Simulation summary

| Formula | Space group | System | Functional | Substitution energy [eV] |
|---|---|---|---|---|
| Al3PtTaTi | Amm2 | point defect Ir_Pt, 1 in 6 | HSE06 | 0.71 |
| Cd3MgSeTe3 | Amm2 | point defect S_Se, 1 in 4 | r2SCAN | 0.02 |
| spinel ZnGa2O4 | Fd-3m | Se substituting for O, 1 in 16 | r2SCAN | 4.86 |
| body-centered cubic Au | - | point defect Ca_Au, 1 in 32 | r2SCAN | -2.06 |
| HgZn3S4 | P-43m | In substituting for Hg, 1 in 4 | r2SCAN+D3(BJ)-ATM+SOC | 0.34 |
| zinc-blende InAs | F-43m | Ag substituting for In, 1 in 16 | PET-OMat-S (machine-learned potential) | 1.66 |
| Pd4La3Ge4 | C2/m | point defect Ga_Ge (5-fold site), 1 in 12 | PBEsol | 0.19 |
| Al4PtCo2Ru | C2/m | point defect Zn_Co, 1 in 8 | PET-OMat-S (machine-learned potential) | 1.35 |